Simulation summary

Co4B3 [C2/c], +3% uniaxial strain along [010], other dimensions held by PET-OMat-S (machine-learned potential) => energy difference ΔE with respect to the unstrained lattice 9.044 meV/atom, σ_uniaxial (tensile > 0) 11.40 GPa
B2AsSb [P-4m2], (001) plane strained biaxially by +2%, remaining dimensions unchanged by GGA-PBE => energy difference ΔE with respect to the unstrained lattice 9.819 meV/atom, average of the two in-plane principal stresses (tension taken as positive) 4.976 GPa
Ge9SnSi2 [Cm], uniaxial strain ∥ [010]: +3% by r2SCAN meta-GGA => energy difference ΔE with respect to the unstrained lattice 7.971 meV/atom, σ_uniaxial (tensile > 0) 3.770 GPa
SnSSe [C2/m], uniaxial strain ∥ [010]: -2% by PET-OMat-S+D3(BJ) (machine-learned potential) => energy difference ΔE with respect to the unstrained lattice 2.989 meV/atom, σ_uniaxial (tensile > 0) -2.042 GPa
CoWP [Pnma], +1% strain along the [010] axis, no transverse cell relaxation by CHGNet 0.3.0 (machine-learned potential) (remark: doubtful: it relaxed to a cell whose proportions differ from the given one's by over 8%) => energy difference ΔE with respect to the unstrained lattice 0.736 meV/atom, σ_uniaxial (tensile > 0) 1.873 GPa
GeSiCSn [P3m1], -2% (0001) biaxial strain by MACE-MPA-0 (machine-learned potential) => energy difference ΔE with respect to the unstrained lattice 8.921 meV/atom, average of the two in-plane principal stresses (tension taken as positive) -3.852 GPa
high quartz (SiO2), -1.2% (11-20) biaxial strain by non-SCC DFTB (tight binding) => energy difference ΔE with respect to the unstrained lattice 2.516 meV/atom, average of the two in-plane principal stresses (tension taken as positive) -2.581 GPa
TlAlSe2 [I4/mcm], +0.75% (100) biaxial strain by GGA-PBEsol => energy difference ΔE with respect to the unstrained lattice 0.684 meV/atom, average of the two in-plane principal stresses (tension taken as positive) 0.563 GPa
K2PdCl4 [P4/mmm], +0.75% (001) biaxial strain by GGA-PBEsol => energy difference ΔE with respect to the unstrained lattice 0.188 meV/atom, average of the two in-plane principal stresses (tension taken as positive) 0.217 GPa
NaNbO3 [Pna2_1], (001) plane strained biaxially by +3%, remaining dimensions unchanged by PET-OMat-S+D3(BJ) (machine-learned potential) => energy difference ΔE with respect to the unstrained lattice 15.20 meV/atom, average of the two in-plane principal stresses (tension taken as positive) 6.075 GPa
Nb2SiC [P4/mmm], +2% biaxial strain in the (001) plane by MACE-MPA-0 (machine-learned potential) => energy difference ΔE with respect to the unstrained lattice 16.90 meV/atom, average of the two in-plane principal stresses (tension taken as positive) 9.194 GPa
GaAlPSb [R3m], +3% (10-10) biaxial strain by PET-OMat-S (machine-learned potential) => energy difference ΔE with respect to the unstrained lattice 15.87 meV/atom, average of the two in-plane principal stresses (tension taken as positive) 3.278 GPa